First-principles data

Calculations on an In atom (neighbours O at 2.05, 2.09, 2.10, 2.18 and 2.24 Å; nearest metal Zn at 2.98 Å; 3.6 Å from the defect) at an O vacancy holding one H (charge 0; as H on metal; the missing O was bonded to 3 In and 1 Zn; nearest metals Zn at 2.3 Å, In at 2.3 Å, In at 2.3 Å, In at 2.6 Å and In at 3.0 Å) in amorphous phase of In-Ga-Zn-O with 1:3:6 cation stoichiometry with HSE06 on r²SCAN geometries (remark: not checked against measurements; a learned potential made the glass; it may ionize in a larger cell; this method's Ga and In couplings were 30 to 70% too small in two measured radicals; the isotropic part lacks core polarization; this form is never the stable one in HSE06) yield an a_iso(¹¹⁵In) of 97.0 MHz, an A_min(¹¹⁵In) (hyperfine principal value of smallest magnitude) of 95.0 MHz, a ¹¹⁵In hyperfine coupling tensor principal component (intermediate in magnitude) of 96.0 MHz and a principal hyperfine parameter A_ii of ¹¹⁵In (largest in magnitude) of 101 MHz. With LAK on r²SCAN geometries, we obtain for an In atom (neighbours O at 2.05, 2.10, 2.21, 2.25 and 2.26 Å; nearest metal Ga at 3.01 Å; 4.67 Å from the defect) at an O vacancy holding one H (charge 0; as H on metal; the missing O was bonded to 1 In and 3 Zn; nearest metals Zn at 1.9 Å, Zn at 2.1 Å, Zn at 2.3 Å, In at 2.5 Å and Ga at 3.7 Å) in a-InGaZnO4 (cooling rate 270 K/ps) (remark: not checked against measurements; a learned potential made the glass; the structure isn't a minimum in HSE06; the isotropic part lacks core polarization; this form is never the stable one in HSE06) an a_iso(¹¹⁵In) of 172 MHz, an A_min(¹¹⁵In) (hyperfine principal value of smallest magnitude) of 159 MHz, a ¹¹⁵In hyperfine coupling tensor principal component (intermediate in magnitude) of 162 MHz and a principal hyperfine parameter A_ii of ¹¹⁵In (largest in magnitude) of 196 MHz. With HSE06 on r²SCAN geometries, we obtain for an In atom (neighbours O at 2.04, 2.10, 2.13, 2.16 and 2.23 Å; nearest metal In at 3.04 Å; 4.28 Å from the defect) at an O vacancy (charge +1; the missing O was bonded to 2 In, 1 Ga and 1 Zn; nearest metals Ga at 2.2 Å, Zn at 2.2 Å, In at 2.4 Å, In at 2.7 Å and In at 3.2 Å) in amorphous In-Ga-Zn oxide (In:Ga:Zn = 2:1:1) (remark: not checked against measurements; a learned potential made the glass; this method's Ga and In couplings were 30 to 70% too small in two measured radicals; the isotropic part lacks core polarization; this form is never the stable one in HSE06) an a_iso(¹¹⁵In) of 44.6 MHz, an A_min(¹¹⁵In) (hyperfine principal value of smallest magnitude) of 43.7 MHz, a ¹¹⁵In hyperfine coupling tensor principal component (intermediate in magnitude) of 43.8 MHz and a principal hyperfine parameter A_ii of ¹¹⁵In (largest in magnitude) of 46.1 MHz. With HSE06 on r²SCAN geometries, we obtain for an In atom (neighbours O at 2.09, 2.09, 2.10, 2.16 and 2.21 Å; nearest metal Zn at 3.09 Å; 4.26 Å from the defect) at an O vacancy with one H 3.0 Å away (charge 0; as H on metal; the missing O was bonded to 2 In, 1 Ga and 1 Zn; the metals nearest to the vacant site are In at 2.0 Å, In at 2.1 Å, In at 2.5 Å, Zn at 2.6 Å and Ga at 3.2 Å) in amorphous In-Ga-Zn oxide (In:Ga:Zn = 3:1:1) (remark: not checked against measurements; a learned potential made the glass; this method's Ga and In couplings were 30 to 70% too small in two measured radicals; the isotropic part lacks core polarization; this form is never the stable one in HSE06) an a_iso(¹¹⁵In) of 39.3 MHz, an A_min(¹¹⁵In) (hyperfine principal value of smallest magnitude) of 37.6 MHz, a ¹¹⁵In hyperfine coupling tensor principal component (intermediate in magnitude) of 37.9 MHz and a principal hyperfine parameter A_ii of ¹¹⁵In (largest in magnitude) of 42.4 MHz. Calculations on an In atom (neighbours O at 2.03, 2.07, 2.10 and 2.15 Å; nearest metal In at 3.21 Å; 2.39 Å from the defect) at an O vacancy holding one H (charge 0; as H on metal; the missing O was bonded to 2 In and 1 Ga; nearest metals In at 2.1 Å, Ga at 2.2 Å, In at 2.4 Å, Zn at 3.8 Å and In at 3.9 Å) in amorphous phase of In-Ga-Zn-O with 10:1:1 cation stoichiometry with LAK on r²SCAN geometries (remark: not checked against measurements; a learned potential made the glass; it may ionize in a larger cell; the isotropic part lacks core polarization; this form is never the stable one in HSE06) yield an a_iso(¹¹⁵In) of 145 MHz, an A_min(¹¹⁵In) (hyperfine principal value of smallest magnitude) of 127 MHz, a ¹¹⁵In hyperfine coupling tensor principal component (intermediate in magnitude) of 130 MHz and a principal hyperfine parameter A_ii of ¹¹⁵In (largest in magnitude) of 178 MHz. Calculations on an In atom (neighbours O at 2.15, 2.15, 2.18, 2.20, 2.26 and 2.41 Å; nearest metal Ga at 2.98 Å; 4.31 Å from the defect) at an O vacancy holding one H (charge 0; as H on metal; the missing O was bonded to 4 Ga; nearest metals Ga at 1.9 Å, Ga at 2.1 Å, Ga at 2.5 Å, Ga at 2.5 Å and Ga at 2.6 Å) in a-InGaO (In:Ga = 1:5) with HSE06 on r²SCAN geometries (remark: not checked against measurements; a learned potential made the glass; it may ionize in a larger cell; this method's Ga and In couplings were 30 to 70% too small in two measured radicals; the isotropic part lacks core polarization; this form is never the stable one in HSE06) yield an a_iso(¹¹⁵In) of 175 MHz, an A_min(¹¹⁵In) (hyperfine principal value of smallest magnitude) of 170 MHz, a ¹¹⁵In hyperfine coupling tensor principal component (intermediate in magnitude) of 171 MHz and a principal hyperfine parameter A_ii of ¹¹⁵In (largest in magnitude) of 183 MHz. With LAK on r²SCAN geometries, we obtain for an In atom (neighbours O at 2.07, 2.08, 2.15, 2.20 and 2.21 Å; nearest metal Zn at 2.97 Å; 7.35 Å from the defect) at an O vacancy holding one H (charge 0; as H on metal; the missing O was bonded to 2 Ga and 1 Zn; nearest metals Ga at 1.7 Å, Zn at 1.9 Å, Ga at 2.3 Å, Zn at 3.0 Å and In at 3.4 Å) in amorphous In-Ga-Zn oxide (In:Ga:Zn = 2:1:2) (remark: not checked against measurements; a learned potential made the glass; it may ionize in a larger cell; the isotropic part lacks core polarization; this form is never the stable one in HSE06) an a_iso(¹¹⁵In) of 62.1 MHz, an A_min(¹¹⁵In) (hyperfine principal value of smallest magnitude) of 61.7 MHz, a ¹¹⁵In hyperfine coupling tensor principal component (intermediate in magnitude) of 62.0 MHz and a principal hyperfine parameter A_ii of ¹¹⁵In (largest in magnitude) of 62.6 MHz. With LAK on r²SCAN geometries, we obtain for an In atom (neighbours O at 2.13, 2.13, 2.14, 2.20, 2.21 and 2.31 Å; nearest metal Ga at 3.00 Å; 5.85 Å from the defect) at an O vacancy holding one H (charge 0; as H on metal; the missing O was bonded to 1 In and 2 Ga; nearest metals Ga at 1.8 Å, Ga at 1.9 Å, In at 2.5 Å, In at 3.3 Å and Ga at 3.4 Å) in a-InGaO (In:Ga = 1:2) (remark: not checked against measurements; a learned potential made the glass; the isotropic part lacks core polarization; this form is never the stable one in HSE06) an a_iso(¹¹⁵In) of 55.6 MHz, an A_min(¹¹⁵In) (hyperfine principal value of smallest magnitude) of 52.4 MHz, a ¹¹⁵In hyperfine coupling tensor principal component (intermediate in magnitude) of 52.9 MHz and a principal hyperfine parameter A_ii of ¹¹⁵In (largest in magnitude) of 61.3 MHz.